First-principles data

## TaMoN2 (space group Pmm2), Pmm2 site ordering, fraction of unlike pairs = 50%
BEEF-vdW results
remark: doubtful: it includes the strain energy of another functional's geometry
energy relative to the Pmm2 ordering with 17% unlike pairs: -11.33 meV per atom